With DFT-r2SCAN, we obtain for Nb substituting for Ta in Ba3Ta4O12 in Im-3m (1 in 8) a lattice constant a of 8.093 Å, a mean distance from the doped site to its 6 nearest neighbours of 2.045 Å and a change in volume per atom of 0.117 %.

With DFT-HSE06, we obtain for the (110) face of KNaRbSb in F$\bar{4}$3m (8.6 Å film) a calculated smallest direct gap of 0.674 eV.

Calculations on Y substituting for La in LaCoO3 in R-3c (1 in 8) with DFT-PBEsol yield a substitution energy of 0.10 eV.

With vdW-DF, we obtain for a neutral H-site vacancy (site 2 of 4) in alpha′-aluminum trihydride (72-atom cell, Al-rich) (remark: doubtful: it includes the strain energy of another functional's geometry) a formation energy of 1.20 eV.

Calculations on Ag$_5$Se$_6$Sn in C2/m with DFT-r2SCAN yield a lattice constant a of 6.930 Å, a lattice constant b of 11.68 Å, a lattice constant c of 6.891 Å, a density of 7.205 g/cm³, a mean distance to the nearest neighbour of 2.650 Å and a β of the conventional cell of 110.8 °.

Calculations on the (100) face of actinium oxychloride (AcOCl) in P4/nmm (10.5 Å film) with SCAN yield an electron affinity of 1.08 eV.

With HSE12s, we obtain for Ga-site Ge in GaIr$_6$Ru in P4/mmm (1 in 4) a density of states within about 0.4 eV of the Fermi level of 0.427 states/eV per atom.

Calculations on a neutral Zn-site vacancy (site 5 of 5) in BeCd$_2$Te$_8$Zn$_5$ in R3m (48-atom cell, from the pure elements) with r²SCAN+rVV10 yield a formation energy of 2.53 eV.

Calculations on Mn substituting for Fe in EuFe2Si2 in I4/mmm (1 in 10) with DFT-PBEsol yield a density of states within about 0.4 eV of the Fermi level of 1.968 states/eV per atom, a spin polarisation near the Fermi level of 49.35 %, a net spin moment of the cell of 36.88 μB and a largest spin moment on one atom of 6.571 μB.

Calculations on the (100) face of AlTi$_4$ in Imma (6.6 Å film) with DFT-r2SCAN yield a density of states within about 0.2 eV of the Fermi level of 1.498 states/eV per atom.

With DFT-r2SCAN, we obtain for iridium monoboride (IrB) in Cmcm a formation energy of -0.26 eV per atom.

Calculations on Al-site Ni in aluminium antimonide (AlSb) in F$\bar{4}$3m (1 in 27) with DFT-r2SCAN (remark: doubtful: the moment doesn't fit the electron count, so bands are partly filled on this k-mesh) yield a net spin moment of the cell of 1.25 μB and a largest spin moment on one atom of 0.723 μB.